[HSE06] SnGe4S4Te in R3m, No. 160, (11-20)-oriented surface, slab thickness = 5.8 Å: calculated lowest direct band-gap energy E_dir = 1.004 eV
[HSE06] VZnCd2Ga3 in C2/m (remark: doubtful: the cell and its end members may not have kept one structure): VZn3Ga3–VCd3Ga3 mixing energy (R-3m endmembers as reference) = 10.05 meV atom⁻¹
[PET-MAD-S 1.6 (machine-learned potential)] Li2PtF6 (lithium hexafluoroplatinate(IV)) in P42/mnm, No. 136, (1 0 0)-oriented surface, slab thickness = 7.0 Å: surface energy per unit area = 1.34 J/m2
[LDA] In4TeS3 in Pm, No. 6, neutral sulfur vacancy (site 2 of 3), 32-site supercell: calculated maximum gap around the Fermi energy = 0.563 eV, calculated HOMO-LUMO energy gap ΔEHL = 0.563 eV
[r2SCAN] Zn3GeSb4 in I-42m, No. 121, neutral zinc self-interstitial, 32-site supercell: maximum host-atom displacement Δr_max = 0.193 Å
[BEEF-vdW] BaIr in P63/mmc, (11-20) surface, 10.5 Å film: calculated Eg = 0.00 eV
[PBEsol] CaAu6Ga2 in P-31m, No. 162, neutral gallium vacancy, 27-atom supercell, referenced to the pure elements: energy of formation = 1.18 eV
[rVV10] epsilon-iron monosilicide, germanium substituting for iron, 1 of 16 replaced: net spin magnetization integrated over the cell = 1.998 μ_B, maximum local spin moment = 0.421 μ_B
[PBEsol] CaIrIn2 in Cmcm, No. 63: N(E) within ~0.2 eV of EF = 0.454 states/eV per atom
[optB88-vdW] Nb4ZnSi in P4/mcc, No. 124, neutral niobium vacancy, 24-atom supercell, referenced to the pure elements (remark: doubtful: it includes the strain energy of another functional's geometry): energy of formation = 2.94 eV
[r2SCAN] Mo2VSnS8 in P3m1, No. 156, bismuth substituting for molybdenum (site 1 of 2), 1 of 6 replaced (remark: doubtful): net spin magnetization integrated over the cell = 3.502 μ_B
[vdW-DF3-opt2] LaSc5Al4 in P4/mmm, No. 123, (1 0 1)-oriented surface, slab thickness = 13.2 Å: N(E) within ~0.2 eV of EF = 0.934 states/eV per atom
[PBEsol] In4BiTe3 in I4/mmm, No. 139, neutral indium vacancy (next to 1 Bi and 5 Te), 32-site supercell: N(E) within ~0.4 eV of EF = 0.346 states/eV per atom
[HSE06] RbCuFCl2 in I4/mcm, No. 140, (1 0 0)-oriented surface, slab thickness = 3.6 Å (remark: doubtful: it includes the strain energy of another functional's geometry): surface energy per unit area = 0.15 J/m2
[r2SCAN] Y3CoAl3Si2 in P31m, No. 157, neutral cobalt on the silicon site, 27-site supercell: N(E) within ~0.4 eV of EF = 0.392 states/eV per atom
[LDA] RuRh7 in Fm-3m, No. 225, neutral interstitial oxygen, 32-site supercell: N(E) within ~0.4 eV of EF = 1.273 states/eV per atom
[r2SCAN] orthorhombic LuFeO3, (1 0 0)-oriented surface, slab thickness = 11.0 Å: ionization potential (IP) = 4.92 eV
[optB88-vdW] SrCa3Pt8 in Cm, Ba substituting for Ca (next to 1 Ca, 12 Pt and 3 Sr), 1 in 9: N(E) within ~0.4 eV of EF = 0.557 states/eV per atom
[r2SCAN] Hf2Ni3 in Cmce, No. 64: formation energy = -0.40 eV atom⁻¹
[r2SCAN] CdZn7Te8 in P3m1, No. 156, indium substituting for zinc (site 5 of 7), 1 of 21 replaced (remark: doubtful): net spin magnetization integrated over the cell = 0.250 μ_B, maximum local spin moment = 0.065 μ_B
[rVV10] Ag2AsSe3 in Imm2, (010) surface, 18.0 Å film: vacuum work function = 5.32 eV
[PBEsol] Ti4N3 in I4/mmm, No. 139, (1 0 0)-oriented surface, slab thickness = 6.3 Å: vacuum work function = 3.01 eV
[SevenNet-l3i5 (machine-learned potential)] CrMoC in Ima2, No. 46: average volume per atom = 10.5 Å^3/atom
[OFR2] RuCo2CuAl4 in P4/mmm, No. 123, gold substituting for cobalt (site 1 of 2), 1 of 8 replaced (remark: doubtful: it includes the strain energy of another functional's geometry): substitutional energy = 0.70 eV